DFT results

crystal  case  functional  remark  result
amorphous SiO2 with 4.1 OH per nm²  reaction O-[C4H12NSi]* + MoO2Cl2 → O-MoOCl2(O[C4H12NSi])* at a full inhibitor layer of bis(dimethylamino)dimethylsilane (bound by SiMe2(NMe2)2 + H* → SiC4H12N* + C2H7N; 2.1 per nm²), 1.45 nm² cell  r2SCAN+rVV10  one patch of a glass that a learned potential made; the slab has a lower form  qB(reacting Si, TS) from Bader charge analysis 3.06 e; qB(reacting Mo, TS) from Bader charge analysis 2.56 e
NH2/NH-terminated β-Si3N4(0001) (6.0 NH2/nm², 6.0 NH/nm²)  etch step (*N)2(*NH)SiF + H2O(g) → (*N)2SiF(OH)···*NH2 (H2O adding across the Si-N back bond (to *NH); biaxially strained by -4%), in-plane cell area of 1.38 nm²  r2SCAN+rVV10  charges from the smooth valence density  Bader charge QB (reacting Si, TS) 3.16 e; Bader charge QB (reacting N, TS) -1.93 e; Bader charge QB (reacting O, TS) -1.41 e; Bader charge QB (reacting H, TS) 0.58 e